First-principles data

Within LAK on r2SCAN geometries, the 24 In atoms in amorphous InGaZnO_x (In/Ga/Zn molar ratio 2/1/3) (melt-quench model no. 4, without defects) (remark: such values missed their lab check, which had only other elements; a learned potential made the glass) is found to have a mean absolute C_Q(¹¹⁵In) (all sites) of 204 MHz, a mean indium-115 quadrupolar coupling magnitude C_Q for the 11 atoms with 5 oxygen nearest neighbours of 214 MHz and a mean indium-115 quadrupolar coupling magnitude C_Q for the 13 atoms with 6 oxygen nearest neighbours of 196 MHz. Within r2SCAN with semicore states, the 12 In atoms in amorphous InGaZnO_x (In/Ga/Zn molar ratio 1/3/2) (melt-quench model no. 6, without defects) (remark: such values missed their lab check, which had only other elements; a learned potential made the glass) is found to have a mean absolute C_Q(¹¹⁵In) (all sites) of 233 MHz, a mean indium-115 quadrupolar coupling magnitude C_Q for the 6 atoms with 5 oxygen nearest neighbours of 281 MHz and a mean indium-115 quadrupolar coupling magnitude C_Q for the 6 atoms with 6 oxygen nearest neighbours of 184 MHz. The 60 In atoms in amorphous In-Zn oxide (In:Zn = 5:1) (defect-free, quenched sample 7) was studied in LAK on r2SCAN geometries (remark: such values missed their lab check, which had only other elements; a learned potential made the glass), where its mean absolute C_Q(¹¹⁵In) (all sites) equals 199 MHz, its mean indium-115 quadrupolar coupling magnitude C_Q for the 30 atoms with 5 oxygen nearest neighbours equals 202 MHz and its mean indium-115 quadrupolar coupling magnitude C_Q for the 28 atoms with 6 oxygen nearest neighbours equals 190 MHz. The 48 In atoms in In-Zn-O in the amorphous phase (In:Zn at. ratio 2:1) (melt-quench model no. 8, without defects) was studied in LAK on r2SCAN geometries (remark: such values missed their lab check, which had only other elements; a learned potential made the glass), where its mean absolute C_Q(¹¹⁵In) (all sites) equals 195 MHz, its mean indium-115 quadrupolar coupling magnitude C_Q for the 3 atoms with 4 oxygen nearest neighbours equals 262 MHz, its mean indium-115 quadrupolar coupling magnitude C_Q for the 22 atoms with 5 oxygen nearest neighbours equals 209 MHz and its mean indium-115 quadrupolar coupling magnitude C_Q for the 23 atoms with 6 oxygen nearest neighbours equals 172 MHz.